First-principles data

compound & space group & functional & lowest optical phonon at the zone centre (negative if imaginary) [cm⁻¹] \\
\hline
tetragonal BaMn$_{2}$Sn$_{2}$ & I4/mmm & MACE-MPA-0 (machine-learned potential) & 31.13 \\